First-principles data

ZnIrF6 (#148)
functional: r2SCAN
lowest optical phonon at the zone centre (negative if imaginary): 136.4 cm⁻¹

K2Ag2ThS4 (#12)
functional: PET-OMat-S (machine-learned potential)
formation energy: -1.19 eV per atom